DFT results

Compound  Space group  Case  Theory  Remark  Most positive thermodynamically stable charge state [e]  Lowest stable net charge [e]
Al₇BN₈  Cm  substitutional Sr impurity at the B site, chemically ordered alloy  DD-RSH-CAM  this method missed its lab check  2  -1